DFT results

[r2SCAN+rVV10] bare TiN(100), MoO2Cl2 adsorbed on a full inhibitor layer of isopropanol (bound by iPrOH → C3H7O* + ½ H2; 5.0 per nm²), 1.78 nm² cell (remark: not checked against measurements; its electronic state is in doubt; the adsorbed precursor is ionized, so this holds only at about one per cell): energy change on adsorption of the intact molecule (negative if bound) = -0.93 eV
[r2SCAN+rVV10] amorphous HfO2 with 6.7 OH per nm², tetraisopropoxohafnium adsorbed on a full inhibitor layer of aniline (bound by aniline + OH* → C6H6N* + H2O; 4.2 per nm²), 1.19 nm² cell (remark: not checked against measurements; crowded by its periodic images; one patch of a glass that a learned potential made): energy change on adsorption of the intact molecule (negative if bound) = -1.05 eV